DFT results

compound	symmetry	system	functional	remark	result
PtCuPTe2	Cmc21	-1% biaxial strain in the (100) plane	PET-OMat-S (machine-learned potential)	-	energy relative to the unstrained cell 1.876 meV/atom; mean in-plane stress, positive in tension -1.361 GPa
O8 Ti3 W1	Immm	+2.4% equibiaxial strain in (001)	MACE-MPA-0 (machine-learned potential)	-	energy relative to the unstrained cell 16.45 meV/atom; mean in-plane stress, positive in tension 9.380 GPa
Al7 In1 N2 P6	Pmm2	under uniaxial strain of +2.4% in the [010] direction	GFN1-xTB (tight binding)	-	energy relative to the unstrained cell 2.967 meV/atom; uniaxial stress, positive in tension 1.911 GPa
beta-HgS	F-43m	-3.6% uniaxial strain along [111]	PBEsol	-	energy relative to the unstrained cell 6.637 meV/atom; uniaxial stress, positive in tension -2.231 GPa
Al2 Nb1 O8 V1	Pmma	+2.4% equibiaxial strain in (001)	PET-MAD-S 1.6 (machine-learned potential)	-	energy relative to the unstrained cell 5.112 meV/atom; mean in-plane stress, positive in tension 2.862 GPa
K1 Na1 O6 Ta2	Amm2	+3% equibiaxial strain in (100)	PBEsol	-	energy relative to the unstrained cell 21.41 meV/atom; mean in-plane stress, positive in tension 7.752 GPa
lutetium sulfide	Pnma	under uniaxial strain of +1% in the [001] direction	PET-OMat-S (machine-learned potential)	-	energy relative to the unstrained cell 0.462 meV/atom; uniaxial stress, positive in tension 0.722 GPa
Al1 Pd6 Ta1	P4/mmm	uniaxial strain ∥ [001]: +2%, transverse dimensions constant	PET-OMat-S (machine-learned potential)	-	energy relative to the unstrained cell 4.294 meV/atom; uniaxial stress, positive in tension 4.619 GPa
lanthanum fluoride selenide	P63/mmc	+2% equibiaxial strain in (0001)	PET-OMat-S (machine-learned potential)	-	energy relative to the unstrained cell 9.005 meV/atom; mean in-plane stress, positive in tension 3.262 GPa
M-niobium pentoxide	-	uniaxial strain ∥ [110]: +2%, transverse dimensions constant	r2SCAN	-	energy relative to the unstrained cell 5.242 meV/atom; uniaxial stress, positive in tension 5.563 GPa
O4 Ti1 Zr1	C2/m	uniaxial strain ∥ [001]: +3%, transverse dimensions constant	PET-OMat-S (machine-learned potential)	-	energy relative to the unstrained cell 8.660 meV/atom; uniaxial stress, positive in tension 6.256 GPa
Hf4MnCu	P4/mmm	-1% uniaxial strain along [100]	PET-OMat-S (machine-learned potential)	-	energy relative to the unstrained cell 0.939 meV/atom; uniaxial stress, positive in tension -1.623 GPa
C14H4S12	P-1	+2.4% equibiaxial strain in (010)	rVV10	-	energy relative to the unstrained cell 1.787 meV/atom; mean in-plane stress, positive in tension 0.751 GPa
Pb4 Se3 Sn1 Te2	R3m	-1.5% equibiaxial strain in (11-20)	PET-OMat-S (machine-learned potential)	-	energy relative to the unstrained cell 3.175 meV/atom; mean in-plane stress, positive in tension -1.108 GPa
Hg1 Na1 Se1	C2/m	under uniaxial strain of +1% in the [001] direction	MACE-MPA-0 (machine-learned potential)	-	energy relative to the unstrained cell 0.012 meV/atom; uniaxial stress, positive in tension -0.024 GPa
Cu2ZnGeSe4	Pmn21	+1.6% biaxial strain in the (100) plane, other dimensions held	PET-OMAD-S (machine-learned potential)	-	energy relative to the unstrained cell 5.033 meV/atom; mean in-plane stress, positive in tension 2.291 GPa
Se8 Ti1 Zr3	Cmmm	under uniaxial strain of +3% in the [010] direction	GFN1-xTB (tight binding)	-	energy relative to the unstrained cell 7.478 meV/atom; uniaxial stress, positive in tension 3.280 GPa
Al5As4Sb	Imm2	+2.4% biaxial strain in the (001) plane	LDA	-	energy relative to the unstrained cell 8.228 meV/atom; mean in-plane stress, positive in tension 2.300 GPa
Mg4Zn3O7	R-3m	-2% biaxial strain in the (0001) plane	rigid-ion Morse (force field)	-	energy relative to the unstrained cell 8.967 meV/atom; mean in-plane stress, positive in tension -7.975 GPa
indium antimonide	-	(110) in-plane biaxial strain of +1.6%, no out-of-plane cell relaxation	HSE06	doubtful: the k-mesh, or the interpolation on it, may be too coarse	energy relative to the unstrained cell 7.521 meV/atom; mean in-plane stress, positive in tension 1.877 GPa
Be1 Cu4 Ge2 Se6 Te2 Zn1	Pm	-0.8% equibiaxial strain in (001)	PBEsol	-	energy relative to the unstrained cell 1.183 meV/atom; mean in-plane stress, positive in tension -1.024 GPa
Hf1 Pt2 S2 Se4	P3m1	-1.6% equibiaxial strain in (0001)	r2SCAN+D3(BJ)	-	energy relative to the unstrained cell 6.313 meV/atom; mean in-plane stress, positive in tension -2.901 GPa
Ti3Pd2PtIn3	P-62m	+3.6% uniaxial strain along [0001], other dimensions held	PET-OMat-S (machine-learned potential)	-	energy relative to the unstrained cell 6.597 meV/atom; uniaxial stress, positive in tension 3.246 GPa
Hf3ZrO8	I-42m	-2% biaxial strain in the (001) plane	PET-OMAD-S (machine-learned potential)	-	energy relative to the unstrained cell 15.95 meV/atom; mean in-plane stress, positive in tension -12.16 GPa